At the r2SCAN+D3(BJ)-ATM+SOC level, BaRh₂GaAs (barium rhodium gallium arsenide) (I4mm, tetragonal) shows a density of states within about 0.4 eV of the Fermi level of 0.314 states/eV per atom.
According to LDA, MgHf₂ intermetallic (C2/m, monoclinic) has a density of states within about 0.4 eV of the Fermi level of 0.690 states/eV per atom.
At the HISS+SOC level, La2ScRhZn2 (I4/mmm) shows a density of states within about 0.4 eV of the Fermi level of 0.674 states/eV per atom.
According to HSE06, PbGe₁₃ (lead germanide) (I4̄m2, tetragonal) has a density of states within about 0.4 eV of the Fermi level of 0.033 states/eV per atom.